Simulation summary

r2SCAN+rVV10 run on GaHfSbO₆ (No. 33), no spin finished: theoretical smallest valence-to-conduction band separation at the same k-point = 3.77 eV